First-principles data

Formula	Case	Theory	Remark	Result
(100)-oriented Si0.5Ge0.5 (2×1 reconstruction, starting termination of one H per dimer atom, subsequent HF uptake of 4.9 nm⁻²)	recoil ejection of SiF3 from the surface, whole SiF3 group kicked along the outward surface normal, 1 Si–Ge bond to the surface, group's Si atom 1.44 Å below the topmost atom, 1.22 nm² cell, 0 K	PBEsol on r²SCAN geometries	not checked against measurements	frozen-atom removal energy (to take neutral SiF3 far away with every atom frozen) 3.30 eV
Si(100)-(2×1) with OH- and H-capped dimer ends, the OH ends all on one side of the row	recoil ejection of SiH from the surface, SiH recoiling as a unit along the outward normal, bound to the surface by 3 Si–Si bonds, its Si initially 2.04 Å below the uppermost atom, 1.18 nm² supercell at 0 K	r²SCAN	this method missed its lab check on differences between elements' cohesive energies	frozen-atom removal energy (to take neutral SiH far away with every atom frozen) 6.97 eV